| Crystal | System | Theory | Remark | Difference in mean electrostatic potential at the atomic sites (layer 2 minus layer 1, counted from the bottom) [mV] | Difference in mean electrostatic potential at the atomic sites (layer 3 minus layer 2, counted from the bottom) [mV] | Difference in mean electrostatic potential at the atomic sites (layer 4 minus layer 3, counted from the bottom) [mV] | Difference in mean electrostatic potential at the atomic sites (layer 5 minus layer 4, counted from the bottom) [mV] |
|---|---|---|---|---|---|---|---|
| 5-layer stack of BN in Ab Bc Ca Ab Bc stacking | sites lettered from the bottom, anions in capitals | optB86b-vdW | not checked against measurements | 163.1 | 147.1 | 145.0 | 117.9 |
| a 5-layer stack of WS2 in AbA BcB CbC AcA CaC stacking | sites lettered from the bottom, anions in capitals | DFT-LDA | not checked against measurements | -67.0 | -0.1 | 78.1 | -12.2 |
| 5-layer stack of WSe2 in AbA BcB CbC BcB CaC stacking | sites lettered from the bottom, anions in capitals | rev-vdW-DF2 with spin-orbit coupling | not checked against measurements | -41.7 | -1.3 | -0.6 | -60.0 |
| a 5-layer stack of MoS2 in AbA BcB CbC BaB AbA stacking | sites lettered from the bottom, anions in capitals | optB86b-vdW | not checked against measurements | -50.2 | -1.2 | -57.9 | -9.1 |